## In₂Ga₂AsP₂Sb [P2], at p = 2 GPa
DFT (r2SCAN) results
softest optical mode frequency at q = 0 (negative if unstable): 55.19 cm^-1

## Al₂BP₂As [P3m1]
DFT (LDA) results
softest optical mode frequency at q = 0 (negative if unstable): 87.27 cm^-1